At the r2SCAN meta-GGA level, ZnBe₂PbSe₄ [No. 6] (remark: without LO-TO splitting) shows a highest Γ-point phonon frequency of 479 cm⁻¹. According to r2SCAN meta-GGA, Pd₃VSc₂ [No. 10] has a density of states N(E) averaged over approximately EF ± 0.4 eV of 0.702 states/eV per atom, an electron spin polarization in an energy window around EF of 20.16 %, a highest Γ-point phonon frequency of the simulation cell of 246.8 cm⁻¹ and a largest local magnetic moment (spin contribution) of 2.532 Bohr magnetons. At the DFT (PBEsol) level, Hf₂CSn MAX phase (applied [11̄00]–[0001] shear of +2.25%) shows a density of states N(E) averaged over approximately EF ± 0.2 eV of 0.377 states/eV per atom, a strain energy of 2.885 meV/atom and a τ_shear of 2.391 GPa. At the DFT (PBEsol) level, AgO [No. 88] (remark: without LO-TO splitting) shows a highest Γ-point phonon frequency of 553 cm⁻¹.